TASK gives 6R-TaSe2 in R3m a density of states N(E) averaged over approximately E_F ± 0.4 eV of 0.510 states/eV per atom.